First-principles data

rupture of the Si–Ge bond of SiH₂(GeH₃)-GeH₃ (a molecular model of SiGe) on water attack assisted by 1,2-diaminoethane in aqueous medium, with 3 extra explicit water molecules and 1 M etchant, via an associative route; r²SCAN-D4/SMD//B3LYP-D4 (remark: this method missed its lab check); Gibbs free energy of association of the separated reactants into the reactant complex at 25 °C: 25.2 kJ/mol; G_rel of the 1st TS (forming Si–O bond, 25 °C, zero at separated reactants): 66.2 kJ/mol; G_rel of the 1st intermediate (adduct, T = 25 °C, referenced to separated reactants): 45.4 kJ/mol; relative Gibbs energy ΔG of INT2 (bond cleaved, incoming group bound to the central atom, 25 °C, separated reactants as zero): 30.7 kJ/mol; free energy of the third activated complex (H transfer) relative to the sum of the individual reactant free energies at 25 °C: 35.5 kJ/mol; G_rel of the product complex (25 °C, reference: infinitely separated reactants): -31.0 kJ/mol
water-induced Zr–N bond breaking at an oxidized zirconium nitride surface under aqueous conditions (cluster model: ZrF₃-NHZr(OH)₃), hydrolyzed in pure water, 3 more waters included explicitly; r²SCAN-D4/SMD//B3LYP-D4 (remark: this method missed its lab check; includes the metal's uptake of water; the metal may hold too few waters; forms with a further bridge, which can be much lower, were left out); Gibbs free energy of association of the separated reactants into the reactant complex at 25 °C: -169.2 kJ/mol; free energy barrier to Zr–N bond breaking measured from the isolated reactants at 25 °C: -99.9 kJ/mol; G_rel of the product complex (25 °C, reference: infinitely separated reactants): -212.8 kJ/mol